DFT results

Calculations on tetragonal Hf₂TiGe₂ (P4/mbm) with DFT (PBEsol) yield a formation energy of -0.76 eV per atom.

Calculations on Au-site Li (Li_{Au}) in orthorhombic Au₂Ag₇Sn₃ (Amm2) (1/6 substitution) with r2SCAN meta-GGA (remark: doubtful) yield an average DOS within approximately ±0.4 eV of the Fermi level of 0.301 states/eV per atom.

Calculations on monoclinic Sc₃AsTe₂ (C2/c) with r²SCAN+SOC yield a calculated bandgap of 0.00 eV.

Calculations on a (100) slab of tetragonal BaTiNiAs₂ (I4̄m2) (12.0 Å slab) with r2SCAN meta-GGA (remark: doubtful) yield a WF of 3.79 eV.

With DFT-LDA, we obtain for monoclinic Zr₃S₃Se₂Te (Cm) (remark: doubtful: it includes the strain energy of another functional's geometry) a formation energy of -1.50 eV per atom.

Calculations on a neutral native Pt interstitial (Ptᵢ) in tetragonal Mg₂Pt₆B (P4/mmm) (simulation box of 36 atoms) with r²SCAN+SOC yield an average DOS within approximately ±0.4 eV of the Fermi level of 0.453 states/eV per atom.

With N12, we obtain for triclinic MgHg₂Se₂S (P1) (remark: doubtful: the gap is so narrow that the bands may be inverted) an electron effective mass m* of 0.04 m0.

Calculations on a (001) slab of monoclinic Ba₄SiCl₄ (C2/m) (9.7 Å slab) with r²SCAN+D3(BJ)-ATM yield an ionisation energy of 2.69 eV.

With DFT-LDA, we obtain for orthorhombic Zr₂ZnIn (Pmmm) an average DOS within approximately ±0.2 eV of the Fermi level of 0.761 states/eV per atom and an average Fermi velocity of 3.442 10⁵ m/s.

Calculations on a (010) slab of monoclinic Y₂PtGa₂ (C2/m) (6.4 Å slab) with HSE06 hybrid DFT yield a calculated bandgap of 0.00 eV.

With r2SCAN meta-GGA, we obtain for monoclinic Ag₃Sc₂AlO₆ (C2/m) a median energy of optical transitions of 5.716 eV and an excess enthalpy over a mechanical mixture of R3̄m AgAlO₂ and R3̄m AgScO₂ of 27.75 meV/atom.

Calculations on Sn-site Pb (Pb_{Sn}) in zeta′-Au₅Sn (1/4 substitution) with r2SCAN meta-GGA yield an average DOS within approximately ±0.4 eV of the Fermi level of 0.257 states/eV per atom.